DFT results

crystal & case & functional & remark & TS energy relative to separated reactants [eV] \\
\hline
bare Mo(110) & reaction MoO2Cl2 → MoO2Cl* + Cl* at a full inhibitor layer of hexamethyldisilazane (bound by SiMe3(NHSiMe3) → SiC3H10N* + SiC3H9*; 1.3 per nm²), 1.54 nm² cell & r²SCAN+rVV10 & not checked against measurements; an unconfirmed saddle; the inhibitors move aside, over an unknown barrier & -4.04 \\